First-principles data

1. MgZn3O4 (space group P3m1), Li substituting for Mg, 1 in 4: PBEsol substitution energy 3.2 eV
2. orthorhombic MoWGe2Si2 (100) (space group Cmmm), 4.7 Å thick: r2SCAN (remark: doubtful: it includes the strain energy of another functional's geometry) surface energy 1.9 J m⁻²
3. orthorhombic SnTiS4 (110) (space group Imma), 5.0 Å thick: LDA electron affinity (EA) 5.5 eV
4. 2H-WTe2 (space group P63/mmc), sheet, 3 layers thick: rVV10 ionization energy 4.8 eV
5. B20 CoGe (001) (space group P213), 9.1 Å thick: PBEsol mean nearest-neighbour distance 2.342 Å, film thickness (nucleus to nucleus) 7.753 Å, minimum distance between any two atoms 2.299 Å
6. triclinic Cd3SSeTe (space group P1), As dopant on a Te site (site 1 of 2), sublattice concentration 1/4: PBE (remark: doubtful: the moment doesn't fit the electron count, so bands are partly filled on this k-mesh) theoretical gap between the highest occupied and lowest unoccupied levels 0.000 eV
7. tetragonal Cu2LaGe2 (space group I4/mmm): r2SCAN density of states within about 0.2 eV of the Fermi energy 0.276 states/eV per atom
8. tetragonal GeC3 (space group P-4m2): GFN1-xTB (tight binding) bulk modulus B 291 GPa